compound  case  method  remark  result
adsorbate-free Mo(110)  surface Mo atom (bonded to H and 10 Mo; level with the adsorbate-free surface's top heavy atom; one of 2 alike) beside the adsorbed product of the step Et* → CH2=CH2* + H* (earlier: Et is adsorbed alone), at a coverage of 0.89/nm²  RPBE ΔSCF on r2SCAN+rVV10 geometries  the product may have lower forms  binding energy Eb of the molybdenum 3d5/2 level with respect to the Fermi energy after calibration to one experimental line 227.71 eV; molybdenum 3d5/2 core-electron binding energy shift (ΔCEBE) from the same level in the substrate -0.18 eV
amorphous Hf2Si2O5N2  reaction Si-N + H2O → Si-OH + H-N of one molecule with one Si-N bond, at one 1.69 Å bond picked as typical, with the attacked Si bonded to 3 O and 1 N, and the leaving N to 2 Si and 1 Hf at angles of 121° and 139° to the bond  PBE0-D3(BJ) on r2SCAN+rVV10 geometries  barely checked against measurements; a learned potential made the glass; other bonds change too; probably about 0.2 eV too low, to judge by coupled cluster on molecules; the search is unsure in glasses with a metal; includes the molecule's move from another atom, where it may react more easily; the attacked bond doesn't fully break  energy barrier relative to the most stable pre-reaction complex at the bond 2.37 eV
cyclo[CH(SiH)CHCHCHCH]* + * → cyclo[CH(Si)CHCHCHCH]* + H* on CoSi(100) (Co/Si-terminated)  -  optB88-vdW//rev-vdW-DF2  the same calculation in rev-vdW-DF2 missed its lab check  energy barrier for the surface reaction from the adsorbed initial state 0.32 eV
amorphous oxide with a metal composition of In:Ga:Zn = 3:1:2  Zn atom (bonded to 4 O; 3.67 Å from the defect) at interstitial H (charge +1; as a hydroxyl; nearest metals Zn at 2.2 Å, Ga at 2.5 Å, Ga at 2.8 Å, Zn at 2.8 Å and In at 3.0 Å)  r2SCAN  such values missed their lab check; a learned potential made the glass; the sign means little, as η is near 1  ⁶⁷Zn NQCC (C_Q) 21.1 MHz; EFG asymmetry parameter η 0.94
non-crystalline InGaZnO4 formed by cooling at 3 kelvin per picosecond  O atom (bonded to 1 In and 2 Ga at 1.84 to 2.32 Å), pristine, quenched model 8  r2SCAN with semicore states  such values missed their lab check; a learned potential made the glass  ¹⁷O quadrupole coupling C_Q (eQV_zz/h) 4.03 MHz
NH3_ads on platinum (111)  -  rev-vdW-DF2  -  ΔZPVE on adsorption 0.12 eV; total net Bader charge summed over the adsorbate atoms 0.27 e; work function change upon adsorption at one adsorbate per 1.29 nm² -0.90 eV; maximum harmonic vibrational wavenumber of the adsorbate 3440 cm^-1
fcc Cu Σ13 (431)[-111] symmetric tilt grain boundary containing Mn  most compressed Cu substitutional site, solute coverage 1/0.98 nm⁻²  r2SCAN  this method missed its lab check  segregation energy relative to a substitutional site in bulk Cu (negative = favorable segregation) 0.04 eV
gaseous GeF2(OH)  name: difluoro(hydroxo)germanium  binary-encounter-Bethe (BEB) theory on Hartree-Fock orbitals with an ωB97M-V threshold  not checked against measurements  total ionization cross section at an incident electron energy of 100 eV 6.05 Å²; total ionization cross section at an incident electron energy of 200 eV 5.39 Å²; total ionization cross section at an incident electron energy of 500 eV 3.48 Å²; total ionization cross section at an incident electron energy of 1000 eV 2.19 Å²
reaction TiCpCl3(g) + 4 Al(CH3)3(g) → Al3Ti(s) + AlCl3(g) + 17/5 CpH(g) + 103/10 H2(g)  -  ωB97M-V with measured sublimation enthalpies and rev-vdW-DF2's formation energy of the solid  this method missed its lab check  enthalpy of reaction at 298 K 5.79 eV
a-SiO2/a-InGaZnO4 stack (model 2)  Ga atom (bonded to 5 O at 1.87 to 2.02 Å; 1.1 Å into the amorphous InGaZnO4 from the interface) in a stack  PBEsol ΔSCF on HSE06 geometries  atoms' shifts narrowly missed their lab check; one small model of the interface  Ga 2p BE shift (reference: mean peak position inside the amorphous InGaZnO4 film) 0.01 eV; initial-state contribution to the Ga 2p core-level shift relative to the mean line inside the amorphous InGaZnO4 -0.17 eV; core-hole screening contribution to the Ga 2p shift with respect to the average line in the interior of the amorphous InGaZnO4 0.18 eV
the gas-phase dissociative electron attachment e⁻ + SiCpMe3 → SiMe3⁻ + Cp  -  r2SCAN-D4//ωB97X-D3(BJ)  not checked against measurements  thermochemical threshold at 0 K 2.28 eV
B20 PtAl  r2SCAN-relaxed structure  LAK  -  areal ballistic conductance for transport normal to the (001) plane 0.191 ×10¹⁵ S/m²; areal ballistic conductance for transport normal to the (110) plane 0.185 ×10¹⁵ S/m²; areal ballistic conductance for transport normal to the (111) plane 0.190 ×10¹⁵ S/m²